formula	space group	system	theory	remark	result
Sc3HfSn2C2	P3m1	(11-20) surface, 8.3 Å film	HISS	-	work function 3.28 eV
CaV4O8	P1	-	HSE	-	N(E) within ~0.4 eV of E$_{F}$ 0.002 states/eV per atom; highest spin magnetic moment among all atomic sites 1.606 Bohr magnetons
RhPt$_{3}$	R$\bar{3}$m	(11$\bar{2}$0) face, 4.1 Å film	vdW-DF-cx	-	work function 4.98 eV
VPt$_{3}$S$_{2}$Se$_{6}$	-	nanosheet	r²SCAN	-	highest spin magnetic moment among all atomic sites 1.294 Bohr magnetons
Ag$_{3}$ZnIn$_{8}$	-	(111)-cut slab, about 11 Å thick	HSE	-	work function 4.01 eV
ScCoH$_{3}$	Cmcm	-	GGA-PBEsol	doubtful: the average over energy may be far from the value at the Fermi level itself, and can even change the other way	N(E) within ~0.4 eV of E$_{F}$ 0.274 states/eV per atom
Zr$_{4}$Ni$_{3}$PdBi$_{4}$	Fmm2	-	rev-vdW-DF2	-	heat of formation -0.42 eV per atom
Ba$_{2}$CaB$_{2}$S$_{6}$	C2/m	-	r²SCAN	-	harmonic mean of the directional hole effective masses 0.731 m_e
TaMn$_{2}$Si	Fm$\bar{3}$m	(110) face, 6.2 Å film	r²SCAN	doubtful: it includes the strain energy of another functional's geometry	surface energy per unit area 2.17 J m⁻²
FeSi-type ruthenium monosilicide	-	zinc-for-silicon substitution (Zn$_\text{Si}$), 1 in 16	GGA-PBEsol	-	energy of substitution 1.61 eV
Mn5Si3-type Y$_{5}$Si$_{3}$	-	potassium-for-yttrium substitution (K$_\text{Y}$) (15-fold site), 1 in 20	PET-OMAD-S (machine-learned potential)	-	energy of substitution 2.51 eV
Hf$_{4}$AuS$_{8}$	I$\bar{4}$m2	neutral gold self-interstitial (Au$_\text{i}$), 26-atom cell, from the pure elements	OFR2	doubtful: it includes the strain energy of another functional's geometry	E$_{f}$ 1.19 eV